Calculated properties

DFT (r2SCAN) predicts that the (0001) surface of NaPt8 (space group P-3m1) has a surface energy σ of 1.13 J/m^2. r2SCAN+D4 gives the (013) surface of LaSbSe4 (space group P21/m) (remark: perhaps lowered by a distortion) a surface energy σ of 0.35 J/m^2.